Formula	Space group	Case	Functional	Remark	Result
Ge1 Mg2 N4 Sn1	Pmn2₁	Pb dopant on a Sn site (Pb(Sn)), 1-in-4 replacement	r²SCAN	-	energy of substitution 1.85 eV
Pt3 Sr2 Zn6	P6̄2m	-	r2SCAN+SOC	doubtful: it includes the strain energy of another functional's geometry	E_f -0.53 eV atom⁻¹
Rh3 Sc1 Y2(110)	P4/mmm	d_slab = 9.3 Å	GGA-PBEsol	-	N(E) within ~0.2 eV of E_F 0.656 states/eV per atom
triiron tetrasulfide	P6₃/m	-	GGA-PBEsol	-	E_f -0.44 eV atom⁻¹
Al4 Au1 Ba2 Ga3	P4̄m2	La dopant on a Ba site (La(Ba)), 1-in-8 replacement	r²SCAN	-	N(E) within ~0.4 eV of E_F 0.315 states/eV per atom
iron trialuminide	P4₂/mnm	-	HSE	-	V/N 15.1 Å³ per atom
Hf1 Pd9 Sn2	P4/mmm	Sb dopant on a Sn site (Sb(Sn)), 1-in-4 replacement	r²SCAN	-	energy of substitution 0.56 eV
H2 O5 V2(100)	C2/m	d_slab = 11.9 Å	r²SCAN	-	surface energy σ 0.48 J m⁻²